Computed values

Formula	Symmetry	System	Functional	Remark	Result
La3Sb2S	P-3m1	(10-10)-oriented surface, 3.8 Å film	r2SCAN	-	work function φ 2.43 eV
Nb6PtAl	Pm-3	Ge substituting for Al, 1 in 4	r2SCAN	-	substitutional energy -0.10 eV
K2SrZn2Se2S2	Cm	-	r2SCAN	-	average volume per atom 27.1 Å3/atom
RhCo	P4/mmm	-	HSE06	-	total magnetic moment per atom 1.56 μ_B/atom
Pd3Au2In2	R-3m	neutral Pd vacancy (14-fold site), 28-atom cell	r2SCAN	-	DOS near EF (about ±0.4 eV) 0.334 states/eV per atom
L12 Pt3Ag	-	(3 1 1)-oriented surface, 7.1 Å film	HSE06	-	calculated band gap 0.00 eV
BaAl2O4	P6322	P substituting for O (5-fold site), 1 in 24	PBEsol	-	total magnetic moment per cell 1 Bohr magnetons; maximum atom-resolved spin moment 0.404 Bohr magnetons
Co2PdNi2	-	(10-11) slab, about 9 Å thick (on the ordered crystal's own axes), with Cu for the outermost Pd	r2SCAN	-	total magnetic moment per atom 1.06 μ_B/atom
Cu2Ta3NbSb6	Fmm2	-	PBEsol	-	average volume per atom 19.2 Å3/atom
V2WSi6	C222	(0 0 1)-oriented surface, 19.1 Å film	OFR2	doubtful: it includes the strain energy of another functional's geometry	surface energy 2.22 J m⁻²
CdHgS2	P-4m2	(1 0 0)-oriented surface, 10.4 Å film	r2SCAN+rVV10+SOC	doubtful: it includes the strain energy of another functional's geometry	surface energy 0.47 J m⁻²
IrCoAl2	P4/mmm	(1 1 0)-oriented surface, 6.2 Å film	PBEsol	-	surface energy 2.35 J m⁻²